DFT results

* monoclinic hafnium oxide (P21/c), Hf-site Ti adjacent to O-site S, charge -2, spin 1, on the O site with 3 Hf at a mean 2.08 Å, about C1 symmetry, nucleus: Hf with 6 O at 2.05 to 2.32 Å and 1 S at 2.36 Å, 4.42 Å from the atom with the most spin: DD-PBE0 on HSE06 geometries N↑ − N↓ in the atom's Voronoi cell 0.015 electrons
* 4H-silicon carbide, interstitial O atom adjacent to Si-site Sc, 4H polytype, charge 0, spin 1/2, on the quasi-cubic site of Si, about Cs symmetry, nucleus: Sc with 1 O at 2.03 Å and 5 C at 2.08 to 2.77 Å, part of the defect, 2.42 Å from the atom with the most spin: r2SCAN on HSE06 geometries N↑ − N↓ in the atom's Voronoi cell 0.072 electrons
* diamond-cubic Ge (Fd-3m), Ga on Ge's site next to S on Ge's site, at the measured lattice, charge 0, spin 1/2, about C3v symmetry, nucleus: Ge with 4 Ge at 2.45 Å, 6.11 Å from the atom with the most spin, mean of 6 alike: HSE06 (remark: the cell is far too small for this state; sensitive to the k-mesh) N↑ − N↓ in the atom's Voronoi cell 0.013 electrons, PAW-sphere s spin population of the atom 0.005 electrons, site-projected net spin of p character (PAW sphere) 0.003 electrons
* HZO (Pc), Hf-site W, polar orthorhombic phase, Hf and Zr in alternate (001) planes, charge +1, spin 1/2, about C1 symmetry, nucleus: Zr with 7 O at 2.03 to 2.28 Å, 3.49 Å from the atom with the most spin: r2SCAN on HSE06 geometries N↑ − N↓ in the atom's Voronoi cell 0.003 electrons